Calculated properties

K3NaFeCl6 (space group C2/c) by r2SCAN+U+rVV10 => electrons per atom (filled shells, K 3p) 6.0, band centre from the valence band top (filled shells, K 3p) -12.30 eV, electrons per atom (filled shells, Fe 3d) 6.2, band centre from the valence band top (filled shells, Fe 3d) -3.43 eV, electrons per atom (filled shells, Cl 3p) 5.7, band centre from the valence band top (filled shells, Cl 3p) -2.23 eV
Mn3ZnN antiperovskite by r²SCAN => magnetic moment 0.00 μB/atom
Sc4Bi2PSe (space group P2/m) by r²SCAN => resistivity times mean free path along worst axis 31.6 ×10⁻¹⁶ Ω m²
Sn3AsTe2 (space group C2/c) by r2SCAN+rVV10 => mean Bader charge (Sn) 0.68 e, mean Bader charge (As) -0.80 e, mean Bader charge (Te) -0.62 e
Na2TbInCl6 (space group R3) by r2SCAN+rVV10 => hole mass (in the ab plane) 6.5 m_e, hole mass (along c) 3.5 m_e
Zr2S3 (space group R-3) by r²SCAN => permittivity at 633 nm (ε1) -0.99, permittivity at 633 nm (ε2) 4.6
PdF2 (space group Pa-3) by r²SCAN => electrons per atom (filled shells, Pd 4d) 8.3, band centre from the valence band top (filled shells, Pd 4d) -2.11 eV, electrons per atom (filled shells, F 2p) 5.6, band centre from the valence band top (filled shells, F 2p) -4.62 eV
lithium barium orthosilicate (Li2BaSiO4) (space group P6_3cm) by r²SCAN => elastic constant (C11) 138 GPa, elastic constant (C12) 58.6 GPa, elastic constant (C13) 57.1 GPa, elastic constant (C33) 116 GPa, elastic constant (C44) 48.1 GPa
ScSnMoO6 (space group P42nm) by r2SCAN+U shifted to the HSE06 gap => refractive index at 589 nm (across c) 2.42, refractive index at 589 nm (along c) 2.49
Cu2HgSnTe2Se2 (space group C2) by HSE06 + SOC => electron mass in the lightest direction 0.055 m_e, electron mass in the heaviest direction 0.069 m_e, electron density of states mass 0.049 m_e, effective density of conduction states at 300 K 2.8e+17 per cm³, hole mass 0.57 m_e, hole mass in the lightest direction 0.44 m_e
Rb2KAlCl6 (space group Fm-3m) by r2SCAN+rVV10 => mean Bader charge (Rb) 0.90 e, mean Bader charge (K) 0.83 e, mean Bader charge (Al) 2.48 e, mean Bader charge (Cl) -0.85 e
C13H15AlN2 (space group P-1) by r2SCAN+rVV10 => field gradient Vzz (Al) -4.71 ×10²¹ V/m², field gradient's asymmetry (Al) 0.89, quadrupole coupling size (Al) 16.7 MHz, highest NQR line (Al) 4.50 MHz
NbNiB2 (space group Pnma) by r²SCAN => reflectance (450 nm) 45 %, reflectance (550 nm) 53 %, reflectance (633 nm) 55 %, reflectance (650 nm) 56 %
C4H10O (space group P1) by r2SCAN+rVV10 => bulk modulus 12 GPa
Ti4InGe7 (space group I-4m2) by r²SCAN => states at the Fermi level per eV per atom of its element (Ti 3d) 0.58, states at the Fermi level per eV per atom of its element (In 5s) 0.007, states at the Fermi level per eV per atom of its element (In 5p) 0.063, states at the Fermi level per eV per atom of its element (Ge 4s) 0.007, states at the Fermi level per eV per atom of its element (Ge 4p) 0.077
ZrNiRhIr (space group Pmmm) by r²SCAN => electrons per atom (filled shells, Ir 5d) 8.0, band centre from the Fermi level (filled shells, Ir 5d) -2.88 eV